DD-r²SCAN gives N_O–Y_Hf in ferroelectric orthorhombic hafnium dioxide (most stable configuration of each charge state) (remark: not checked against measurements) a transition level ε(+/0) measured from the VBM of 2.39 eV, a pressure dependence of the (+1/0) level above EV, d(ET − EV)/dP of -6 meV/GPa and a d(EC − ET)/dp, +1/0 level of 18 meV/GPa.